Calculated properties

Q: What does r²SCAN give for Mg$_2$B (No. 164)?
A: The formation energy is -0.07 eV/atom.

Task: estimate the r2SCANh result for CrMg$_{15}$S$_{16}$ (No. 139).
Answer: density 2.74 g/cm³ and energy above competing phases 6 meV/atom

Q: What does r2SCAN+rVV10 give for La2Pt3Si (Pmm2)?
A: The bulk modulus is 115 GPa.

Experimentally, Li2HgSnSe4 (Pmn21) has a density of 5.219 g/cm³ (single crystal, calculated from X-ray cell).
Task: estimate the r2SCAN+rVV10 result for Li2HgSnSe4 (Pc).
Answer: density 5.18 g/cm³, energy above competing phases -10 meV/atom and cohesive energy 3.07 eV/atom